First-principles data

Compound  Symmetry  Case  Functional  Result
In2Te  P4/nmm, tetragonal  -  r2SCAN+rVV10  atomic volume 29.2 Å^3/atom
CoRh2  Cm, monoclinic  -  DFT (r2SCAN)  shear modulus 111 GPa; E 289 GPa
half-Heusler MnCoSb  F-43m, cubic  (331)-oriented surface  DFT (r2SCAN)  surface energy σ 1.44 J/m²
MnOs  Pm-3m, cubic  -  DFT (r2SCAN)  bulk modulus 260 GPa